DFT results

When a 2D sheet of TlGaSeTe is calculated with r2SCAN meta-GGA (remark: doubtful), the vacuum work function is 4.9 eV.
When a (0001)-oriented film of tantalum disilicide (TaSi2) (with a thickness of about 11 Å) is calculated with DFT (PBEsol), the vacuum work function is 4.3 eV.
We ran DFT-LDA on a (010) slab of Zr2CoP (P2_1/m, no. 11) (7.3 Å thick) and found that its vacuum work function is 3.8 eV.
When the (100) surface of PtNi3Al4 (Cmmm) (11.6 Å film) is calculated with DFT (PBEsol), the vacuum work function is 4.4 eV.
When a (100)-oriented film of Ta3B2 (thickness ≈ 9 Å, Mo substituted for the outermost Ta) is calculated with r2SCAN meta-GGA, the vacuum work function is 4.4 eV.
When the (100) surface of Sc2S2Se (I-4m2) (11.3 Å film) is calculated with DFT-LDA, the vacuum work function is 5.9 eV.
When the (11-20) surface of Si5CGe4 (R3m) (7.5 Å film) is calculated with DFT-LDA, the vacuum work function is 5.0 eV.
When a (10-10) slab of NbCu (P6_3/mmc, no. 194) (6.9 Å thick) is calculated with DFT (PBE), the vacuum work function is 4.5 eV.
We ran DFT (PBEsol) on the (110) surface of Hf2Pd (I4/mmm) (4.6 Å film) and found that its vacuum work function is 4.0 eV.
When a (010) slab of TiTaAl4 (Amm2, no. 38) (7.8 Å thick) is calculated with DFT (PBE), the vacuum work function is 4.3 eV.
We ran DFT (PBE) on a (10-10) slab of δ-Al3Ni2 (3.5 Å thick) and found that its vacuum work function is 4.4 eV.
We ran r2SCAN meta-GGA on a (001) slab of Ti2VC3 (Immm, no. 71) (4.5 Å thick) and found that its vacuum work function is 3.7 eV.
We ran DFT (PBEsol) on the (11-20) surface of In2Bi (P-6m2) (8.1 Å film) and found that its vacuum work function is 3.8 eV.
When a (110) slab of LaMgSi (I4_1md, no. 109) (7.7 Å thick) is calculated with DFT-LDA, the vacuum work function is 3.6 eV.
We ran DFT-LDA on a (100) slab of Pd5Cu2 (C2/m, no. 12) (5.5 Å thick) and found that its vacuum work function is 5.2 eV.
We ran r2SCAN meta-GGA on a (11-20) slab of titanium monosulfide (TiS) (P-6m2, no. 187) (11.2 Å thick) and found that its vacuum work function is 3.5 eV.
We ran DFT (PBE) on a (10-10) slab of alpha-titanium (12.7 Å thick) and found that its vacuum work function is 3.9 eV. In the lab, Ti (P63/mmc) shows a work function of 4.1 eV (approximate value, photoelectric threshold).
When the (10-10) surface of HfMnGe (P-62m) (17.0 Å film) is calculated with r2SCAN meta-GGA (remark: doubtful), the vacuum work function is 3.7 eV.
We ran DFT-LDA on a (110) slab of ordered In0.5Ga0.5 (Pm-3m, no. 221) (12.5 Å thick) and found that its vacuum work function is 4.1 eV.
When a (11-20) slab of ordered Ta0.5Nb0.5C (P-6m2, no. 187) (5.5 Å thick) is calculated with r2SCAN meta-GGA (remark: doubtful), the vacuum work function is 3.9 eV.
We ran DFT (PBE) on a Sb-for-Ge substitution in a sheet of germanium monosulfide (GeS) (doped with 12.5% antimony) (remark: doubtful) and found that its vacuum work function is 3.9 eV.
We ran RPBE on a (110) slab of MnSb4 (C2/m, no. 12) (11.8 Å thick) and found that its vacuum work function is 4.4 eV.
We ran DFT (PBE) on a (110) slab of NiFe (P4/nmm, no. 129) (3.5 Å thick) and found that its vacuum work function is 4.5 eV.
We ran PBE+D3(BJ) on a 2D sheet of zirconium pentatelluride (ZrTe5) (Cmcm, no. 63) (1-layer) and found that its vacuum work function is 4.3 eV.
We ran DFT (PBE) on a (100) slab of Ru2NiAl3 (Cmmm, no. 65) (4.1 Å thick) and found that its vacuum work function is 4.8 eV.
We ran DFT (PBE) on the (100) surface of NbWO4 (P-421m) (7.4 Å film) and found that its vacuum work function is 4.8 eV.
We ran DFT-LDA on the (001) surface of rock-salt ScN (Fm-3m) (8.9 Å film) and found that its vacuum work function is 3.8 eV.
We ran r2SCAN meta-GGA on a (010) slab of TiNbO4 (Pnc2, no. 30) (7.0 Å thick) (remark: doubtful) and found that its vacuum work function is 4.4 eV.
When the (111) surface of α-Sn (Fd-3m) (15.1 Å film, hydrogen-capped) is calculated with DFT (PBEsol) (remark: doubtful), the vacuum work function is 4.5 eV.
We ran DFT-LDA on a (110) slab of Co2Cu2Al (Imm2, no. 44) (8.3 Å thick) and found that its vacuum work function is 4.9 eV.
When a sheet of TaWMo2Se8 is calculated with DFT (PBEsol), the vacuum work function is 5.4 eV.
We ran PBE+D3(BJ) on a 2D sheet of MoReS4 (Cm, no. 8) (1-layer) and found that its vacuum work function is 4.5 eV.